We ran r2SCAN+rVV10 on the band of the rock of CH2 bonded to two C (mixed with the rock of CH2 bonded to C and N; the higher in wavenumber of 2 such; 2 modes per cell) at the reacting site after the step O-H* + SiMe3(NC4H8) → O-SiMe2(NC4H8)* + CH4 on a-SiO2 with 4.1 surface OH sites per nm² (1.5 nm² cell) (remark: one small patch, and a learned potential made the glass; the product may have lower forms) and found that its relative contribution of the named vibration to the band is 33 %.